Simulation summary

LiFeHfTiO6 (R3, No. 146) / HSE06 / net magnetic moment: 0.50 μB per atom
TiIrCoCu (F-43m, No. 216) / vdW-DF-cx / net magnetic moment: 0.13 μB per atom
RhCo3Ni2Ga6 (I4/mmm, No. 139), +3% isotropic strain within the (110) plane / optPBE-vdW / net magnetic moment: 0.12 μB per atom
cubic calcium manganite / HSE12s (remark: not the ground state) / net magnetic moment: 0.60 μB per atom
RuTi2O6 (P312, No. 149), -1.5% isotropic strain within the (0001) plane / HSE06 / net magnetic moment: 0.22 μB per atom
KPrS2 (R-3m, No. 166), +0.8% isotropic strain within the (0001) plane / vdW-DF2 / net magnetic moment: 0.50 μB per atom
LaCo (P6_3/mmc, No. 194), +0.5% isotropic strain within the (0001) plane / r²SCAN (remark: doubtful) / net magnetic moment: 0.30 μB per atom
Co2PtNi2Al5 (I4mm) / mBEEF / net magnetic moment: 0.23 μB per atom
Eu2BiSb2 (Immm, No. 71) / PBEsol / net magnetic moment: 2.72 μB per atom
HfTaMn2 (P4/mmm, No. 123) / r²SCAN / net magnetic moment: 0.13 μB per atom
U2Ni2In (P4/mbm, No. 127), (001)-plane biaxial strain: +2.4%, cell clamped out of plane / PBEsol / net magnetic moment: 0.48 μB per atom
Ti4CoCu3 (Pmm2) / r²SCAN / net magnetic moment: 0.24 μB per atom
Mn4CuTe8 (F-43m, No. 216) / PBEsol / net magnetic moment: 0.85 μB per atom
Pt6Mn5Cu (C2/m) / HSEsol (remark: not the ground state) / net magnetic moment: 1.93 μB per atom
Fe2Li6CuAg (Cm, No. 8), same cell size and shape as Fe2Pd6CuAg / r²SCAN / net magnetic moment: 0.53 μB per atom
CaCrO2 (P4/mmm, No. 123) / LDA (VWN) (remark: not the ground state) / net magnetic moment: 0.69 μB per atom